Calculated properties

orthorhombic LiZr$_{3}$NiPt$_{2}$AlSn$_{2}$ (space group Imm2) by DFT (PBEsol) → energy of formation -0.87 eV per atom
Sr2Ga2Ge2O (space group P63/mmc) by r2SCAN+rVV10 → shear modulus 46 GPa, Young's modulus 110 GPa
ScNi4Zn (space group F-43m) by r2SCAN meta-GGA → shear modulus 75 GPa, Young's modulus 197 GPa
Tb2Ni2Zn (space group Immm) by r2SCAN meta-GGA (remark: 4f moments left out) → net moment 0.00 μB per atom